Computed values

When SnSi2O6 (C222) (C222 chemical order, 67% hetero-pairs) is calculated with DFT-r2SCAN, the calculated electronic band gap is 3.99 eV.
We ran DFT-HSE06 on Li2SnGeS4 (Cm) (-1% (100) biaxial strain) (remark: doubtful) and found that its directionally averaged hole effective mass (harmonic mean) is 0.626 m0.
We ran DFT-PBEsol on RhCd3Cu4 (I4/mmm) and found that its frequency of the lowest Γ-point optical mode (negative values denote imaginary frequencies) is 76.28 cm-1.
When C12H11Cl3CoN6 (P-1) (at 3 GPa) is calculated with r2SCAN+D3(BJ) (remark: doubtful: two programs disagree under rVV10), the distance from chlorine to the furthest atom in its first coordination sphere is 2.454 angstrom.
We ran DFT-r2SCAN on Hf3Fe4Ga (R-3m) and found that its density of states N(E) averaged over approximately EF ± 0.2 eV is 0.753 states/eV per atom.
When Ag2ZnSiSe2Te2 (C2) (-2% uniaxial deformation along [100]) is calculated with PET-MAD-S 1.6 (machine-learned potential), the volume is 26.7 Å3/atom.
We ran AM05+U on cubic SrVO3 and found that its magnetic moment is 0.20 μB/atom.
When Zn4In2AsPN8 (Pm) is calculated with DFT-r2SCAN, the volume is 11.9 Å3/atom.
We ran DFT-PBEsol on MgZn2O3 (I-4m2) (-1% (110) biaxial strain) (remark: without LO-TO splitting) and found that its top zone-centre optical mode is 579 cm-1.
When IrCo (Pm-3m) (on the lattice of IrAl) is calculated with r2SCAN+SOC, the magnetic moment is 1.65 μB/atom.
When Hf2CoSi2 (C2/m) is calculated with DFT-r2SCAN, the formation energy per atom is -0.85 eV per atom.
When Co2Ga3 (P-3m1) (-1% uniaxial deformation along [0001]) is calculated with vdW-DF-cx, the density of states N(E) averaged over approximately EF ± 0.2 eV is 0.828 states/eV per atom.
We ran DFT-r2SCAN on Ca3Al3Sn2NbO14 (P321) and found that its volume is 12.8 Å3/atom.
When Co2NiIr2Al5 (P1) (ordered, space group P1) is calculated with DFT-PBEsol, the volume is 12.3 Å3/atom.
When BaNa2GeSSe3 (Cm) is calculated with LMBJ, the me* is 0.62 m0.
We ran r2SCAN+SOC on Au2Ag6Bi (Immm) (under +1.5% shear between [100] and [001]) (remark: doubtful) and found that its density of states N(E) averaged over approximately EF ± 0.2 eV is 0.252 states/eV per atom.